Computed values

zirconium technetium oxide ZrTcO4 (I41md, No. 109) by HSE06 -> mean altermagnetic splitting in HSE06 0.137 eV
yttrium copper oxide Y2Cu2O5 (I41/amd, No. 141) by a study of an altermagnet's splitting in HSE06 (with r2SCAN's k-mesh correction) (remark: from a coarse k-mesh) -> mean altermagnetic splitting in HSE06 0.101 eV
alluaudite-type Na2MnFe2P3O12 by a test of r2SCAN+U's magnetic order (no splitting calculated) (remark: not an altermagnet) -> mean altermagnetic splitting in HSE06 0.000 eV
Fe11O16 (P63mc) by a test of r2SCAN+U's magnetic order (no splitting calculated) (remark: not an altermagnet) -> mean altermagnetic splitting in HSE06 0.000 eV
MnV2O5 (C2/c) by HSE06 -> mean altermagnetic splitting in HSE06 0.068 eV
niobium technetium oxide NbTcO4 (I41md, No. 109) by HSE06 -> mean altermagnetic splitting in HSE06 0.168 eV
V2SbO6 (P42/mnm) by HSE06 -> mean altermagnetic splitting in HSE06 0.019 eV
MnSO5H (C2/c, No. 15) by a test of r2SCAN+U's magnetic order (no splitting calculated) -> mean altermagnetic splitting in HSE06 0.000 eV